First-principles data

tetragonal NaPdTl$_2$F$_6$(100) surface [I4/mmm], film 11.9 angstroms in thickness / r2SCAN / mean distance to the nearest neighbour: 2.190 Å / distance between the film's outermost nuclei: 11.39 Å / shortest distance between two atoms: 1.926 Å
tetragonal BeZnSn$_2$As$_4$(100) surface [I$\bar{4}$2m], film 8.7 angstroms in thickness / r2SCAN / mean distance to the nearest neighbour: 2.399 Å / distance between the film's outermost nuclei: 7.778 Å / shortest distance between two atoms: 2.278 Å
Ti3SnC [P4/mbm], (100) surface, 8.9 Å film / r2SCAN / mean distance to the nearest neighbour: 2.202 Å / distance between the film's outermost nuclei: 8.238 Å / shortest distance between two atoms: 1.906 Å
monoclinic IrIn(100) surface [C2/m], film 6.5 angstroms in thickness / PBEsol (remark: doubtful: the cells may differ in a second way, such as a distortion that only some of them made, so their differences needn't come from the stated change) / mean distance to the nearest neighbour: 2.586 Å / distance between the film's outermost nuclei: 5.440 Å / shortest distance between two atoms: 2.481 Å
AgCu5Zn4 [P4/mmm], (110) surface, 8.3 Å film / r2SCAN (remark: doubtful: the cells may differ in a second way, such as a distortion that only some of them made, so their differences needn't come from the stated change) / mean distance to the nearest neighbour: 2.519 Å / distance between the film's outermost nuclei: 7.077 Å / shortest distance between two atoms: 2.457 Å
XA-type Fe$_2$CoSi(110) surface, film 5.9 angstroms in thickness / r2SCAN / mean distance to the nearest neighbour: 2.389 Å / distance between the film's outermost nuclei: 4.226 Å / shortest distance between two atoms: 2.372 Å
tetragonal Ti$_4$RhAg(110) surface [P4/mmm], film 6.4 angstroms in thickness / r2SCAN / mean distance to the nearest neighbour: 2.667 Å / distance between the film's outermost nuclei: 4.354 Å / shortest distance between two atoms: 2.572 Å
tetragonal MgSc$_3$In$_2$(110) surface [P4/mmm], film 10.0 angstroms in thickness / r2SCAN / mean distance to the nearest neighbour: 3.030 Å / distance between the film's outermost nuclei: 8.011 Å / shortest distance between two atoms: 2.984 Å
Pt4Pd4Bi [I4/mmm], (100) surface, 8.5 Å film / r2SCAN / mean distance to the nearest neighbour: 2.713 Å / distance between the film's outermost nuclei: 7.041 Å / shortest distance between two atoms: 2.667 Å
hexagonal ZrAuGa(11$\bar{2}$0) surface [P$\bar{6}$m2], film 6.5 angstroms in thickness / r2SCAN / mean distance to the nearest neighbour: 2.664 Å / distance between the film's outermost nuclei: 4.848 Å / shortest distance between two atoms: 2.555 Å
tetragonal CaRuCoAs$_2$(100) surface [I$\bar{4}$m2], film 7.9 angstroms in thickness / PBEsol / mean distance to the nearest neighbour: 2.447 Å / distance between the film's outermost nuclei: 6.493 Å / shortest distance between two atoms: 2.242 Å
MoAl, film, in (100) orientation,, thickness of about 8 Å, with substitution of the outermost Al by Ti / PBEsol / mean distance to the nearest neighbour: 2.600 Å / height between the outermost atoms: 6.445 Å / distance from a replaced site to the nearest atom of the rest of the film: 2.510 Å